Calculated properties

CaIn3Bi2 (No. 15) by DFT (PBEsol) -> formation energy from the elements -0.25 eV per atom
Ba2SrTaO6 (No. 12), (010) slab, 9.1 Å thin film by HISS -> work function φ 6.43 eV